cubic ThCs2I6 in Fm-3m by hybrid DFT (HSE06) -> average volume per atom 51.6 Å³ per atom
SnSi2Se6 in C2/c by DFT (PBEsol) -> E_form -0.33 eV per atom